Computed values

Within r²SCAN+rVV10, Pt2CuAg in R-3m is found to have a volume of 14.6 Å^3/atom.
Within r²SCAN, a neutral Al vacancy in K15Al17Se32 in P1 (Al-rich) is found to have an energy of formation of -0.84 eV.
pyrochlore-type La2Zr2O7 (ion: Cu, by: interstitial, directions: 1) was studied in r²SCAN (on a learned potential's structures, which DFT didn't relax again where its forces were small, with any size correction from that potential's own relaxations), where its interstitial Cu migration barrier along the lowest-energy path equals 1.17 eV.
Re5B6 in P63/mmc was studied in r²SCAN, where its net magnetic moment μ equals 0.00 μB per atom.
The (001) surface of MgBe2(PO4)2 in C2/c was studied in r²SCAN, where its ionisation energy equals 8.13 eV.
Within r²SCAN, Hf2Ta3CuC4N2 in R-3m is found to have a mass per unit volume of 12.00 g/cm^3, a cohesion energy of 7.55 eV per atom and a DOS at the Fermi level of 0.187 per eV per atom.
Within r²SCAN, Hf2Ta2O9 in Ima2 is found to have a net magnetic moment μ of 0.00 μB per atom.
Within BEEF-vdW, Sc2NiGe6 in C2/m is found to have a volume of 18.1 Å^3/atom.
Within r²SCAN, Th7Co4Ge2Si7 in P21/m is found to have a mass per unit volume of 8.86 g/cm^3, an E_compound − E_competing phases of 57 meV/atom, a cohesion energy of 5.77 eV per atom and a DOS at the Fermi level of 0.56 per eV per atom.
Within r²SCAN, a (001)-oriented TlCaPb2SnV3O12 surface in P-1 is found to have an ionisation energy of 6.21 eV.
Cs2NaGaAs2 in Ibam was studied in HSE06+D3, where its E_f equals -0.66 eV per atom.
Within r²SCAN+rVV10, Bi2NiO4 in P21/c is found to have a net magnetic moment μ of 0.00 μB per atom.
Within r²SCAN+rVV10, Tl2Si2O7 in C2/m is found to have a G-modulus of 45 GPa and an E-modulus of 122 GPa.
Within r²SCAN, HoGaPO in P63/mmc is found to have an E_f of -2.14 eV per atom.
Ca2BiAlO6 in P21/c was studied in r²SCAN+rVV10, where its net magnetic moment μ equals 0.00 μB per atom.
Within r²SCAN+rVV10, Cu3VTe3Se in R3m is found to have a G-modulus of 23 GPa and an E-modulus of 58 GPa.
Within r²SCAN+rVV10, a (100)-oriented Ag4PbMg13In2Te20 surface in I-4 is found to have an ionisation energy of 5.45 eV.
Ta3Pd4 in P4/mmm was studied in r²SCAN, where its bulk modulus equals 220 GPa.
NiCu2Sn3 in P63/mmc was studied in LDA, where its E_f equals -0.15 eV per atom.
Within r²SCAN, AuZnAl in F-43m is found to have a volume of 18.1 Å^3/atom.
Ag2HgSnS4 in Pmn21 was studied in r²SCAN+rVV10, where its G-modulus equals 12 GPa and its E-modulus equals 34 GPa.
In in Fddd was studied in r²SCAN+rVV10, where its computed energy band gap equals 0.00 eV. Experimentally, In (I4/mmm) has a band gap of 0 eV (a metal, no gap).
Mg5Pd2Pt4Tl in P4/mmm was studied in PBEsol, where its bulk modulus equals 127 GPa.
a (310)-oriented Ac2GaAlO6 surface in P4/mmm was studied in r²SCAN, where its surface energy γ equals 1.48 J/m^2.